crystal; space group; case; theory; remark; result
AlN(10-10) with 1 ML of NH2 on Al and 1 ML of H on N (1 ML = one per top-layer atom of that element); -; "N atom (in CH5AlN; bonded to 2 H and Al; accepting 2 H bonds from N, donating an H bond to N) of the adsorbed product of the step N-AlMe2* + NH3 → N-AlMe(NH2)* + CH4 (earlier: AlMe3 monomer binds at N-H and loses Me as CH4), at a coverage of 1.08/nm²"; r2SCAN ΔSCF on r2SCAN+rVV10 geometries; "its lab check passed, but had no case like this; the product may have lower forms"; "core-level N 1s binding energy (from the vacuum level of the adsorbate-free surface, calibrated to one measured line) 401.72 eV; core-level N 1s binding-energy shift (relative to the substrate's own line) 0.86 eV; initial-state part of the N 1s shift (relative to the substrate's own line) -0.25 eV; final-state (screening) part of the N 1s shift (relative to the substrate's own line) 1.11 eV"
an isolated pair of neutral Cr and Kr atoms; -; lowest electronic state found, relative to the separate atoms; scalar-relativistic PBE0; not checked against measurements; "interaction energy (1.2 Å apart) 53.94 eV; interaction energy (1.3 Å apart) 36.33 eV; interaction energy (1.4 Å apart) 24.72 eV; interaction energy (1.5 Å apart) 16.93 eV; interaction energy (1.6 Å apart) 11.66 eV; interaction energy (1.8 Å apart) 5.681 eV"
ZB Al0.67Sc0.33N:Zn (Zn on 6.25% of cation sites, compensating V_N on 2.08% of N sites); -; cell and ions relaxed to zero stress, single Al29Sc16Zn3N47 SQS cell; r2SCAN+rVV10; -; volume per cation site 23.42 Å³
Al(EtCp)Cl adsorbed on Al/Ni-terminated NiAl(110); -; -; r2SCAN+rVV10//rev-vdW-DF2; the same calculation in rev-vdW-DF2 missed its lab check; formation energy (against Al(s), CH4(g), HCl(g) and H2(g)) 4.93 eV
gas-phase dissociation BF3(NCMe)⁺ (in loosely held pieces) → BF2(NCMe)⁺ + F; -; NCMe: acetonitrile; ωB97M-V//ωB97X-D3(BJ); not checked against measurements; dissociation energy at 0 K 0.34 eV
B-doped Si3Ge (P-4m2, 1.5×10²¹ cm⁻³, 4.17% of Si sites substituted); -; ordered alloy, periodic array of neutral dopants, site beside 4 Si, at the undoped r2SCAN lattice, site symmetry -42m, no spin-orbit coupling; r2SCAN meta-GGA; "the same calculation in HSE06 missed its lab check; another form is close in energy, and other methods may prefer it"; "optical effective mass along c (undoped host with as many holes in rigid bands) 0.374 m_e; optical effective mass perpendicular to c (undoped host with as many holes in rigid bands) 0.373 m_e"
bare W(110); -; "reaction [C5H4N]* + Hf(MeCp)2Me(OMe) → Me* + [C5H4N]Hf(MeCp)2(OMe)* (Hf(MeCp)2Me(OMe) = methoxo(methyl)bis(methylcyclopentadienyl)hafnium) at a full inhibitor layer of pyridine (bound by pyridine → C5H4N* + ½ H2; 4.7 per nm²), 1.48 nm² cell, gas at 10 Pa"; transition-state theory on optB88-vdW//r2SCAN+rVV10; "not checked against measurements; from a constrained structure, not a true saddle; the final products' energy is unknown; with estimated vibrations"; "log10 of the net rate per site in s⁻¹, ignoring competing reactions (150 °C) -47.1; log10 of the net rate per site in s⁻¹, ignoring competing reactions (250 °C) -39.1; log10 of the net rate per site in s⁻¹, ignoring competing reactions (350 °C) -33.6"
cubic MgO (magnesium monoxide); Fm-3m; glide on (110) with slip vector 1/2[1-10], biaxially compressed by 2% in the plane; HSE06 on r2SCAN geometries; not checked against measurements; unstable stacking fault energy (relaxed only along the normal) 1219 mJ/m²
non-crystalline La2Si2O7; -; reaction Si-O + H2O → Si-OH + H-O of one molecule with one Si-O bond, at one 1.62 Å bond picked for a low product, with the attacked Si bonded to 4 O, and the leaving O to 1 Si and 2 La at angles of 100° and 145° to the bond, at the transition state; r2SCAN+rVV10; "a learned potential made the glass; other bonds change too; a higher saddle may lie on the way"; "Bader charge of the attacked Si 3.20 e; Bader charge of the leaving O -1.48 e; Bader charge of the molecule's O -1.34 e; Bader charge of the transferred H 0.66 e"
an isolated pair of neutral Co and Au atoms; -; lowest electronic state found, head-on collision, by centre-of-mass energy; scalar-relativistic Hartree-Fock; not checked against measurements; "distance of closest approach (at 1 eV) 2.035 Å; distance of closest approach (at 3 eV) 1.898 Å; distance of closest approach (at 10 eV) 1.664 Å; distance of closest approach (at 30 eV) 1.410 Å; distance of closest approach (at 100 eV) 1.116 Å; distance of closest approach (at 300 eV) 0.875 Å"
hydrogenated amorphous silicon carbonitride (SiCN:H) with 39% H (modelled as Si36N22C28H54); -; reaction Si-CH3 + CH3OH → Si-OCH3 + CH4 of one molecule with one Si-CH3 bond, at one 1.87 Å bond picked for a low transition state, with the attacked Si bonded to 2 N and 2 C, and the leaving C to 3 H and 1 Si at angles of 109°, 110° and 114° to the bond; transition-state theory on r2SCAN+rVV10; "not checked against measurements; the glass is a bond-switching model; may be several orders of magnitude too high; no tunnelling or back reaction"; "log10 of the rate constant in s⁻¹ (once the molecule is beside the bond, 25 °C) -13.0; log10 of the rate per bond in s⁻¹ (in equilibrium with the gas at 1 bar, 25 °C) -16.3"
hydrolysis of the Si–O bond in Si(OH)3-OZr(OH)3 (zirconium silicate cluster model) by water in aqueous solution; -; in neat water with 3 additional explicit waters, associative route; LC-ωPBE-D3(BJ)/SMD//B3LYP-D4; "this method missed its lab check; the metal has fewer neighbors than in many solids, so may react far more easily than its film; the metal may hold too few waters; forms with a further bridge, which can be much lower, were left out"; "Gibbs energy barrier at 25 °C (largest rise from the reactants or any minimum reached first) 74.4 kJ/mol; log10 of the Eyring rate per bond in s⁻¹ (25 °C, in pure water) -0.2"
native oxide of molybdenum, modeled as amorphous MoO3 with 4.1 OH per nm²; -; pyridine adsorbed, 1.46 nm² slab cell, gas phase at 10 Pa; transition-state theory on rev-vdW-DF2//r2SCAN+rVV10; "not checked against measurements; one patch of a glass that a learned potential made"; log10 of the equilibrium fractional coverage by the intact molecule, ignoring reactions (250 °C) -6.0
gas-phase dissociative electron attachment e⁻ + Zr(MeCp)2Me → Zr(MeCp)2⁻ + CH3; -; -; B2GP-PLYP-D3(BJ)//ωB97X-D3(BJ); not checked against measurements; thermochemical threshold energy at 0 K 2.64 eV
amorphous InZnO_x (In/Zn = 1/1); -; "O atom (bonded to 2 In and 3 Zn; 3.18 Å from the defect) at an O vacancy holding one H (charge -1; as H on metal; the missing O was bonded to 2 In and 1 Zn; nearest metals In at 1.6 Å, In at 1.8 Å, Zn at 2.3 Å, In at 3.2 Å and In at 3.3 Å)"; r2SCAN meta-GGA; "such values missed their lab check; a learned potential made the glass; the structure isn't a minimum in HSE06; it may ionize in a larger cell; metals trap two of the electrons, and in HSE06 such forms are almost never as stable as charge +1"; "quadrupole coupling C_Q of ¹⁷O -1.95 MHz; field-gradient asymmetry η 0.86"
the aqueous cleavage of the Si-C bond of Si(CH3)3-CH3 (a cluster model of a low-k organosilicate) by OH⁻; -; 3 further explicit waters, etchant at 1 mol/L, direct path with no adduct; PBE0-D3(BJ)/SMD//B3LYP-D4; this method missed its lab check; "Gibbs energy of the reactant complex relative to the separated reactants (25 °C) 28.1 kJ/mol; Gibbs energy of the transition state relative to the separated reactants (Si-O forms, Si-C breaks and 2 H transfers, 25 °C) 182.9 kJ/mol; Gibbs energy of the product complex relative to the separated reactants (25 °C) -71.8 kJ/mol"